1. LiCoP3O9 (space group P1, no. 1), element: Li: r2SCAN+U mean binding energy of the Li 5.78 eV, mean voltage for removing all the Li 5.78 V, swelling with the Li, against the emptied crystal 1.9 %, energy above rivals with all the Li removed 70 meV per atom, mean voltage of taking out all its Li 5.78 V